RuSi$_{2}$ (Fm$\bar{3}$m) was studied in r²SCAN, where its near-Fermi-level density of states (DOS, window half-width ≈ 0.2 eV) equals 0.713 states/eV per atom and its average electron speed at the Fermi level equals 5.997 10⁵ m/s. Within GGA-PBEsol, Ta$_{3}$PbC$_{2}$Ge$_{2}$ (Cmm2) is found to have a near-Fermi-level density of states (DOS, window half-width ≈ 0.2 eV) of 0.619 states/eV per atom. Within GGA-PBEsol, CrB-type calcium monosilicide (-3% uniaxial strain along [010], other dimensions held) is found to have a near-Fermi-level density of states (DOS, window half-width ≈ 0.2 eV) of 0.429 states/eV per atom, an average electron speed at the Fermi level of 3.513 10⁵ m/s, an energy relative to the unstrained structure of 7.069 meV/atom and a σ (uniaxial, tension positive) of -3.596 GPa. the thallium iron oxide TlFeO₃ (R-3c) (moments aligned ferromagnetically) was studied in rVV10, where its near-Fermi-level density of states (DOS, window half-width ≈ 0.2 eV) equals 0.522 states/eV per atom, its spin polarisation near the Fermi level equals -47.46 % and its largest single-site spin moment (m$_{max}$) equals 2.630 μB. Mo$_{3}$W (P2/m) was studied in GGA-PBEsol, where its near-Fermi-level density of states (DOS, window half-width ≈ 0.2 eV) equals 0.566 states/eV per atom and its average electron speed at the Fermi level equals 7.197 10⁵ m/s. sulfur (S) (Pm$\bar{3}$m) was studied in TPSS, where its near-Fermi-level density of states (DOS, window half-width ≈ 0.2 eV) equals 0.469 states/eV per atom and its average electron speed at the Fermi level equals 14.79 10⁵ m/s. Within r²SCAN, Ni3Sn2Sb2 (C2/m) is found to have a near-Fermi-level density of states (DOS, window half-width ≈ 0.2 eV) of 0.397 states/eV per atom. Al$_{2}$SbF (P$\bar{6}$m2) (on the lattice of Ga2SbF) was studied in DFT-LDA, where its near-Fermi-level density of states (DOS, window half-width ≈ 0.2 eV) equals 0.544 states/eV per atom.